Computed values

monoclinic Sc4AlGaN6 [C2/m] was studied in DFT (LDA), where its hole mass (harmonic mean over directions) equals 0.547 m_e.
monoclinic Si2GeN4 [P2_1/m] was studied in DFT-PBE, where its hole mass (harmonic mean over directions) equals 1.089 m_e.
Within RPBE, triclinic Si2As3PO14 [P1] ((001) biaxial strain, ε = -2%) is found to have a hole mass (harmonic mean over directions) of 2.578 m_e.
Within DFT-PBEsol, MnBiS2Cl [C2/m] (remark: doubtful: the gap is so narrow that the bands may be inverted) is found to have a hole mass (harmonic mean over directions) of 0.556 m_e.
Within DFT-r2SCAN, orthorhombic SnGe2O6 [C222] (remark: doubtful) is found to have a hole mass (harmonic mean over directions) of 3.528 m_e.
Within GLLB-SC, tetragonal ordered Sn0.1Si0.4Ge0.5 [I-4] (-0.5% uniaxial strain parallel to [001]) is found to have a hole mass (harmonic mean over directions) of 0.144 m_e.
Within DFT-PBE, tetragonal CrNbF6 [I4/mmm] (remark: doubtful: the gap is so narrow that the bands may be inverted) is found to have a hole mass (harmonic mean over directions) of 6.225 m_e.
trigonal PbTaAsO6 [P312] was studied in DFT (LDA), where its hole mass (harmonic mean over directions) equals 0.596 m_e.
Within PBE+rVV10L, 4H-SiC [P6_3mc] ((11-20) biaxial strain, ε = +0.8%) is found to have a hole mass (harmonic mean over directions) of 0.689 m_e. Measurements on unstrained SiC (4H, P63mc) find a hole mass of 1 m_e (300 K).
monoclinic ordered Si1.5Ge1.5N4 [Cc] (under +3.6% shear between [001] and [010]) was studied in r2SCAN+rVV10 (remark: doubtful), where its hole mass (harmonic mean over directions) equals 1.491 m_e.
Within LDA (VWN), trigonal K3Cl2Br [P-3m1] ((0001) biaxial strain, ε = -1%) is found to have a hole mass (harmonic mean over directions) of 1.340 m_e.
Within DFT-r2SCAN, monoclinic Ga4ScAlN6 [Cm] (-1.2% uniaxial strain parallel to [001]) (remark: doubtful) is found to have a hole mass (harmonic mean over directions) of 0.780 m_e.